In₃PAsN (Pm, #6)
functional: MACE-MPA-0 (machine-learned potential)
remark: without LO-TO splitting
top optical phonon: 451 cm-1

VNbO₄ (P4̄m2, #115), P = 4 GPa
functional: PBEsol
volume: 10 Å³/atom

ZrNbN₂ (Imma, #74), ε_[100] = +0.5%, uniaxial
functional: PBE
calculated band gap: 0.0 eV

Au₂GeO₂ (C2/c, #15)
functional: LAK
hole mass (harmonic mean over directions): 0.455 m_e

SiMo (Pm3̄m, #221)
functional: PET-OMat-S (machine-learned potential)
bulk modulus: 194 GPa

B3 aluminum phosphide, +3% (111) biaxial strain
functional: PBEsol
lowest optical phonon at the zone centre (negative if imaginary): 405.3 cm⁻¹
mean electronic relative permittivity: 8.466
long-wavelength refractive index (mean over directions): 2.910
birefringence (extraordinary less ordinary index): -0.053
experiment: unstrained AlP (F-43m): electronic permittivity 7.56; unstrained AlP (zincblende, F-43m): refractive index 3 (300 K)

Cs₂NaYCl₆ (cesium sodium yttrium chloride) (Fm3̄m, #225)
functional: vdW-DF2
Poisson's ratio (Hill average): 0.271
longitudinal speed of sound in a polycrystal: 3.672 km/s
transverse speed of sound in a polycrystal: 2.058 km/s
elastic Debye temperature: 214.2 K

InGa₃P₃As (P3m1, #156)
functional: PET-OMat-S (machine-learned potential)
volume: 23 Å³/atom

Mo₂S₂SeTe (P3m1, #156), -0.5% (0001) biaxial strain
functional: rVV10
volume: 21 Å³/atom

PbMg₅S₃Se₃ (Cm, #8)
functional: PBEsol
energy of formation: -1.1 eV/atom

Hf₂S₂SeTe, sheet, +2.4% in-plane biaxial strain
functional: PBEsol
energy relative to the unstrained cell: 10.38 meV/atom
mean in-plane stress, positive in tension: 1.766 N/m

Sc₂InAlN₄ (C2/m, #12)
functional: LDA
calculated band gap: 1.5 eV

BiTeCl, sheet, -0.8% uniaxial strain along a shortest lattice vector
functional: PBEsol
remark: without LO-TO splitting
top optical phonon: 194 cm-1

SnGeO₄ (Imm2, #44)
functional: MACE-MPA-0 (machine-learned potential)
energy relative to the Cmmm order: -1.715 meV/atom

MgZn₃O₄ (Amm2, #38), -1.2% (010) biaxial strain
functional: PBEsol
longest distance from Mg to its first shell of neighbours: 1.986 Å
strain normal to the (010) plane: 1.331 %

Al₂GaBAs₄ (P4̄2m, #111), +1.2% (001) biaxial strain
functional: GFN1-xTB (tight binding)
volume: 20 Å³/atom

Ga₃AlP₃As (Cm, #8), +1% (001) biaxial strain
functional: HSE06@PBE
calculated band gap: 2.0 eV

Mg₂Zn₂OF₆ (Pmmn, #59)
functional: PBEsol
mean electron mass: 0.45 m_e

HfWTi2O8 (Cmmm), -3% uniaxial strain along [100], other dimensions held
functional: HSEsol
largest spin moment on one atom: 0.558 μB

SrPbHf2O6 (Fm-3m)
functional: PBEsol
remark: without LO-TO splitting
top optical phonon: 866 cm-1

NiAu (R3̄m, #166), -2% (0001) biaxial strain
functional: PBE
volume: 14 Å³/atom

AlOCl (aluminum oxychloride), sheet
functional: r²SCAN
electron affinity: 1.4 eV

CaTaFe₄ (F4̄3m, #216), +2% (001) biaxial strain
functional: PBEsol
remark: doubtful
energy relative to the unstrained cell: 6.092 meV/atom

Mg₂CdZn₃O₆ (Cm, #8), ε_[001] = -0.75%, uniaxial
functional: PBEsol
calculated band gap: 1.1 eV

InAlPAs (Pmm2)
functional: HSE06@PBE
calculated band gap: 1.8 eV

TlGa₂Sb₃ (I4̄m2, #119)
functional: PET-OMat-S (machine-learned potential)
lowest optical phonon at the zone centre (negative if imaginary): 29.87 cm⁻¹

In₄S₅Se (C2, #5)
functional: LDA
remark: doubtful: the gap is so narrow that the bands may be inverted
mean electron mass: 0.06 m_e

Sc₄TiN₄P (Cm, #8), -1.5% (100) biaxial strain
functional: LDA
density of states within about 0.2 eV of the Fermi level: 0.208 states/eV per atom

TaNbN2 (Pmm2), +2.4% biaxial strain in the (100) plane
functional: PBE
volume: 11 Å³/atom

SrNbSbS6 (P312)
functional: SevenNet-0 (machine-learned potential)
volume: 26 Å³/atom

Ca₃ZnO₄ (Pm3̄m, #221)
functional: rigid-ion Morse (force field)
bulk modulus: 125 GPa

RhCo (P6̄m2, #187), +2% biaxial (0001) strain at constant perpendicular cell length
functional: MS2
net moment: 1.4 μB/atom